{"formula": "amorphous SiO2 with 4.1 OH per nm²", "case": "reaction [C7H17NO2Si]H* + HfCl4 → [C7H17NO2Si]HfCl3* + HCl at a full inhibitor layer of (3-aminopropyl)triethoxysilane (bound by APTES + H* → SiC7H18NO2* + C2H6O; 1.4 per nm²), 1.45 nm² cell, gas at 10 Pa", "xc": "transition-state theory on rev-vdW-DF2//r2SCAN+rVV10", "remark": "not checked against measurements; from a constrained structure, not a true saddle; one patch of a glass that a learned potential made; the products lie above the transition state; the slab has a lower form; with estimated vibrations", "common logarithm of the net per-site reaction rate in s⁻¹ at 150 °C, competition from other reactions ignored": -4.8, "common logarithm of the net per-site reaction rate in s⁻¹ at 250 °C, competition from other reactions ignored": -3.7, "common logarithm of the net per-site reaction rate in s⁻¹ at 350 °C, competition from other reactions ignored": -3.1}
{"formula": "amorphous Si3N4 surface with 4.3 NH2 nm⁻² and 4.3 NH nm⁻²", "case": "reaction N-[C2H6ClSi]* + Hf(NMe2)4 → N-Hf(NMe2)3* + [C2H6ClSi]NMe2 (Hf(NMe2)4 = tetrakis(dimethylamido)hafnium) at a full inhibitor layer of dichlorodimethylsilane (bound by SiMe2Cl2 + H* → SiC2H6Cl* + HCl; 2.6 per nm²), in-plane cell area 1.16 nm², pressure of the gas 10 Pa", "xc": "transition-state theory on r2SCAN+rVV10", "remark": "not checked against measurements; from a constrained structure, not a true saddle; its edge-sharing tetrahedra may be unusually reactive; one patch of a glass that a learned potential made; the final products' energy is unknown; the slab has a lower form; with estimated vibrations", "common logarithm of the net per-site reaction rate in s⁻¹ at 150 °C, competition from other reactions ignored": -53.8, "common logarithm of the net per-site reaction rate in s⁻¹ at 250 °C, competition from other reactions ignored": -44.8, "common logarithm of the net per-site reaction rate in s⁻¹ at 350 °C, competition from other reactions ignored": -38.7}